Computed values

Calculations on WMoSSe3 (P3m1, trigonal) with HSE yield a calculated largest energy gap near the Fermi level of 1.410 eV and a calculated HOMO-LUMO energy gap ΔEHL of 1.410 eV.

With HSE, we obtain for a neutral Li interstitial in LiMnO2 (P2/c) (32-atom cell) a calculated largest energy gap near the Fermi level of 2.179 eV, a calculated HOMO-LUMO energy gap ΔEHL of 0.000 eV and a largest atomic spin magnetic moment of 4.151 μB.

With HSE, we obtain for the Cu_Zn defect in ZnN2H4Se (P2_1, monoclinic) (substitution level 1/4) a calculated largest energy gap near the Fermi level of 2.884 eV and a calculated HOMO-LUMO energy gap ΔEHL of 0.000 eV.

With GGA-PBE, we obtain for GaSc2Al3N6 (Amm2) a calculated largest energy gap near the Fermi level of 1.619 eV and a calculated HOMO-LUMO energy gap ΔEHL of 1.619 eV.

With r²SCAN, we obtain for the neutral V_Br defect in CsKBrI (Pmm2, orthorhombic) (+1% biaxial strain in the (100) plane of the ordered structure, 32-atom supercell) a calculated largest energy gap near the Fermi level of 3.947 eV and a calculated HOMO-LUMO energy gap ΔEHL of 0.205 eV.

Calculations on the neutral Ge_Si defect (site 2 of 3) in ordered Ge0.625Si0.375 (P3m1, trigonal) (simulation box of 32 atoms) with HSE06@PBE yield a calculated largest energy gap near the Fermi level of 0.869 eV and a calculated HOMO-LUMO energy gap ΔEHL of 0.869 eV.

With GGA-PBE, we obtain for ordered CdSe0.5Te0.5 (P-4m2, tetragonal) a calculated largest energy gap near the Fermi level of 0.456 eV and a calculated HOMO-LUMO energy gap ΔEHL of 0.456 eV.

Calculations on ordered Zn0.75Cd0.25Cl2 (R-3m, rhombohedral) with HSE06@PBE yield a calculated largest energy gap near the Fermi level of 5.350 eV and a calculated HOMO-LUMO energy gap ΔEHL of 5.350 eV.